vanadium aluminum fluoride (VAlF5) (space group Immm, #71), (001) face, 11.3 Å film | GAM | electron affinity (EA): 5.5 eV
sodium mercury selenide (NaHgSe) (space group C2/m, #12), (010) face, 8.0 Å film | HSE06 | electron affinity (EA): 2.8 eV
(010) ordered Cd0.5Hg0.5S0.25Te0.75 surface (space group Cm, #8), 9.0 Å film | r2SCAN | electron affinity (EA): 4.2 eV
(11-20) RaCoO6At surface (space group P312, #149), 5.2 Å film | r2SCAN | electron affinity (EA): 4.9 eV
RbZnP (space group P-6m2), (11-20) surface, 6.1 Å film | PBEsol | electron affinity (EA): 2.5 eV
TlF (space group Pmmn), (010) surface, 8.9 Å film | PBEsol | electron affinity (EA): 2.8 eV
In2Te5(II), 2D form, 1 layer | HSE12 | electron affinity (EA): 3.8 eV
tantalum molybdenum rhenium selenide (TaMoReSe6), As on the Se site (next to 1 Mo and 2 Re) in a sheet, 1 in 18 | HSE06 (remark: doubtful) | electron affinity (EA): 5.0 eV
vanadium chloride (VCl3) (space group C2/m, #12), 2D form, 2 layers | r2SCAN+D3(BJ) (remark: doubtful: this method may have relaxed the cell to another structure than the given one) | electron affinity (EA): 6.1 eV
In3Ga3STe5 (space group Cm, #8), 2D form, 2 layers | r2SCAN+D4 (remark: doubtful) | electron affinity (EA): 3.9 eV
magnesium manganese fluoride (MgMnF4) (space group C2/c, #15), (001) face, 7.3 Å film | PBEsol | electron affinity (EA): 3.3 eV
(010) ordered Cd0.4Hg0.6S0.2Te0.8 surface (space group Cm, #8), 4.5 Å film | r2SCAN | electron affinity (EA): 3.6 eV